First-principles data

formula & space group & theory & remark & mixing energy relative to MoOCl4 and MoOBr4 in the I4 structure [meV per atom] \\
\hline
triclinic Mo2O2Br7Cl & P1 & SevenNet-0+D3(BJ) (machine-learned potential) & doubtful & -1.351 \\